First-principles data

ZrPbO4 (I41md) by MACE-MPA-0+D3(BJ) (machine-learned potential) => arithmetic mean of the Voigt and Reuss shear moduli 60.98 GPa, Young's modulus (Voigt–Reuss–Hill average) 161.8 GPa, C11 312.4 GPa, C12 6.94 GPa, C13 124.9 GPa, C33 281.7 GPa